Within DFT (r2SCAN), Na2PtS2 (space group Immm) (ε = +1.6% along [010], all other strain components zero) is found to have a hole mass (harmonic mean over directions) of 1.155 m_e, an energy relative to the unstrained cell of 1.235 meV/atom and a uniaxial stress, positive in tension of 1.333 GPa.
Within r2SCAN+D3(BJ), CaCl3Li (space group Cmc2_1) (remark: doubtful) is found to have a hole mass (harmonic mean over directions) of 2.498 m_e.
α-PbO2-type H2Mg was studied in r2SCAN+D4, where its hole mass (harmonic mean over directions) equals 1.172 m_e.
BeSe4TeZn4 (space group R3m) was studied in DFT (r2SCAN), where its hole mass (harmonic mean over directions) equals 0.349 m_e.
Al2GaN5Sc2 (space group R-3m) was studied in DFT (PBEsol), where its hole mass (harmonic mean over directions) equals 0.657 m_e, its shear modulus (Hill average) equals 144.0 GPa, its Young's modulus (Hill average) equals 358.0 GPa, its elastic constant C11 equals 469.3 GPa and its elastic constant C12 equals 133.1 GPa.
Within DFT (PBEsol), As2CsMg3PZn (space group Pmm2) is found to have a hole mass (harmonic mean over directions) of 0.395 m_e, a shear modulus (Hill average) of 17.24 GPa, a Young's modulus (Hill average) of 43.85 GPa, a median energy of the optical transitions of 3.798 eV and a Poisson's ratio (Hill average) of 0.272.
CH8N4O4Se (space group P-1) was studied in r2SCAN+D3(BJ) (remark: doubtful), where its hole mass (harmonic mean over directions) equals 4.474 m_e.
chalcopyrite As2GeMg was studied in GLLB-SC, where its hole mass (harmonic mean over directions) equals 0.215 m_e.
Within DFT (PBEsol), O6PbSr2Zr (space group Pmna) (remark: doubtful) is found to have a hole mass (harmonic mean over directions) of 0.803 m_e.
Within rVV10, C8H8OSe2 (space group P-1) (external pressure of 2 GPa) (remark: doubtful: the cell isn't fully relaxed) is found to have a hole mass (harmonic mean over directions) of 2.239 m_e.
BaCa5Ir2O12 (space group P1) was studied in DFT (r2SCAN) (remark: doubtful), where its hole mass (harmonic mean over directions) equals 4.141 m_e.
PtSe3Sn (space group C2/m) was studied in vdW-DF, where its hole mass (harmonic mean over directions) equals 0.944 m_e.
S (space group Cmcm) was studied in TASK, where its hole mass (harmonic mean over directions) equals 1.614 m_e.
InN8ScY6 (space group P2/m) (ε = +1.6% along [100], all other strain components zero) was studied in DFT (r2SCAN), where its hole mass (harmonic mean over directions) equals 0.488 m_e, its energy relative to the unstrained cell equals 3.395 meV/atom and its uniaxial stress, positive in tension equals 5.111 GPa.
Within DFT (r2SCAN), AsLi3O4 (space group P-43n) ((001) biaxial strain, ε = -1.5%) is found to have a hole mass (harmonic mean over directions) of 1.751 m_e, a median energy of the optical transitions of 10.95 eV, an energy relative to the unstrained cell of 2.833 meV/atom and a mean in-plane stress, positive in tension of -2.565 GPa.
Within HSE06+D3, C6H11NO2 (space group Pna2_1) (external pressure of 6 GPa) (remark: doubtful) is found to have a hole mass (harmonic mean over directions) of 1.583 m_e.